With HSE06, we obtain for YTaN2 (space group P63/mmc) an electronic DOS in a window of about ±0.4 eV centered on the Fermi energy of 0.021 states/eV per atom.
Calculations on SrCd6ZnAg3 (space group No. 38) (external pressure of 2 GPa) with r2SCAN yield an electronic DOS in a window of about ±0.4 eV centered on the Fermi energy of 0.377 states/eV per atom.
Calculations on Ta2PtSiGe (space group No. 87) with HSE06 yield an electronic DOS in a window of about ±0.4 eV centered on the Fermi energy of 0.397 states/eV per atom.
With PBEsol, we obtain for Mn3Fe9NiPt2 (space group No. 8) (remark: doubtful) an electronic DOS in a window of about ±0.4 eV centered on the Fermi energy of 1.250 states/eV per atom, a spin polarization ratio near the Fermi energy of -7.65 % and a largest single-site spin moment (m_max) of 2.527 Bohr magnetons.
Calculations on TaW3S5Te3 (space group No. 156) (-1.5% biaxial strain parallel to (0001)) with HSE06+D3(BJ) yield an electronic DOS in a window of about ±0.4 eV centered on the Fermi energy of 0.162 states/eV per atom.
With WC, we obtain for Zr8C4O (space group No. 115) an electronic DOS in a window of about ±0.4 eV centered on the Fermi energy of 0.539 states/eV per atom.
With r2SCAN, we obtain for ZnFeO2 (space group No. 47) an electronic DOS in a window of about ±0.4 eV centered on the Fermi energy of 0.437 states/eV per atom and a largest single-site spin moment (m_max) of 3.565 Bohr magnetons.
Calculations on SrPtGe (space group P213) with WC yield an electronic DOS in a window of about ±0.4 eV centered on the Fermi energy of 0.280 states/eV per atom.